According to PET-OMAD-S (machine-learned potential), NbAuSe2 (P63/mmc) has a lowest optical phonon frequency at Γ (imaginary shown as negative) of 23.37 cm⁻¹. At the PBEsol level, Sn5As4P (I4/mmm) shows a lowest optical phonon frequency at Γ (imaginary shown as negative) of 33.61 cm⁻¹. According to PET-OMat-S (machine-learned potential), SrAu3 (R-3m) has a lowest optical phonon frequency at Γ (imaginary shown as negative) of 32.53 cm⁻¹. At the PBEsol level, NbWMo2 (Immm) shows a lowest optical phonon frequency at Γ (imaginary shown as negative) of 163.9 cm⁻¹. According to PET-OMat-S (machine-learned potential), RhPt2Zn (I4/mmm) has a lowest optical phonon frequency at Γ (imaginary shown as negative) of 92.23 cm⁻¹. According to rVV10, ZrPt2S2Se4 (Cm) has a lowest optical phonon frequency at Γ (imaginary shown as negative) of 42.13 cm⁻¹. At the PBEsol level, Ca2LaNi (P4mm) shows a lowest optical phonon frequency at Γ (imaginary shown as negative) of 63.23 cm⁻¹. According to rVV10, ordered Hf0.6Ti0.4S2 (C2/m) has a lowest optical phonon frequency at Γ (imaginary shown as negative) of -49.98 cm⁻¹. According to PBEsol, Pd8CuIn2 (C2/m) has a lowest optical phonon frequency at Γ (imaginary shown as negative) of 77.79 cm⁻¹. At the PBEsol level, YSc2Pd4Zn (R-3m) shows a lowest optical phonon frequency at Γ (imaginary shown as negative) of 47.72 cm⁻¹. At the MACE-MPA-0 (machine-learned potential) level, Ga2Ge2O7 (P21/c) shows a lowest optical phonon frequency at Γ (imaginary shown as negative) of 52.65 cm⁻¹. At the PET-OMat-S (machine-learned potential) level, IrAuSn4 (P4/mmm) shows a lowest optical phonon frequency at Γ (imaginary shown as negative) of 58.57 cm⁻¹. According to SevenNet-0 (machine-learned potential), FeCoNi2 (P-3m1) has a lowest optical phonon frequency at Γ (imaginary shown as negative) of 100.8 cm⁻¹. According to SevenNet-0 (machine-learned potential), PbGeTeO6 (P312) has a lowest optical phonon frequency at Γ (imaginary shown as negative) of 68.27 cm⁻¹. At the PBEsol level, SrPtAuAl5 (Imm2) shows a lowest optical phonon frequency at Γ (imaginary shown as negative) of 78.01 cm⁻¹. According to PBEsol, CaCu2Zn2 (I4/mmm) has a lowest optical phonon frequency at Γ (imaginary shown as negative) of 34.28 cm⁻¹. According to PBEsol, Ti4AlSb (C2/m) has a lowest optical phonon frequency at Γ (imaginary shown as negative) of 136.7 cm⁻¹. At the SevenNet-l3i5 (machine-learned potential) level, Ta2NbMo5 (I4/mmm) shows a lowest optical phonon frequency at Γ (imaginary shown as negative) of 109.7 cm⁻¹. According to PBEsol, Au2SnBi (Pmmn) has a lowest optical phonon frequency at Γ (imaginary shown as negative) of 21.12 cm⁻¹. At the PET-OMAD-S (machine-learned potential) level, Nb3WMo6 (P21/m) shows a lowest optical phonon frequency at Γ (imaginary shown as negative) of 105.4 cm⁻¹. At the SevenNet-0 (machine-learned potential) level, CrTi2ZrN4 (R3m) shows a lowest optical phonon frequency at Γ (imaginary shown as negative) of 93.22 cm⁻¹. According to PET-OMAD-S+D3(BJ) (machine-learned potential), LiLuSTe (P3m1) has a lowest optical phonon frequency at Γ (imaginary shown as negative) of 77.90 cm⁻¹. At the PBEsol level, ordered NiGa0.8Al0.2 (P4/mmm) shows a lowest optical phonon frequency at Γ (imaginary shown as negative) of 74.76 cm⁻¹. At the PBEsol level, La2Mo2C3 (C2/m) shows a lowest optical phonon frequency at Γ (imaginary shown as negative) of 106.7 cm⁻¹. According to PBEsol, AcGaF6 (R-3m) has a lowest optical phonon frequency at Γ (imaginary shown as negative) of -50.95 cm⁻¹. At the PBEsol level, Pd2NiAu (P4/mmm) shows a lowest optical phonon frequency at Γ (imaginary shown as negative) of 89.57 cm⁻¹. At the MACE-MPA-0 (machine-learned potential) level, NiAgSe3 (C2/m) shows a lowest optical phonon frequency at Γ (imaginary shown as negative) of 43.38 cm⁻¹. According to PBEsol, La2Y4Sn3O2 (I4/mmm) has a lowest optical phonon frequency at Γ (imaginary shown as negative) of 48.34 cm⁻¹. According to PBEsol, Ba2CaTaO6 (C2/m) has a lowest optical phonon frequency at Γ (imaginary shown as negative) of 45.17 cm⁻¹. According to PBEsol, CdGaNO (Pca21) has a lowest optical phonon frequency at Γ (imaginary shown as negative) of 70.74 cm⁻¹. At the PBEsol level, Ag3Cu2 (I4/mmm) shows a lowest optical phonon frequency at Γ (imaginary shown as negative) of 81.78 cm⁻¹. At the PET-OMat-S (machine-learned potential) level, SrFe2NAs (Cmcm) shows a lowest optical phonon frequency at Γ (imaginary shown as negative) of 117.2 cm⁻¹.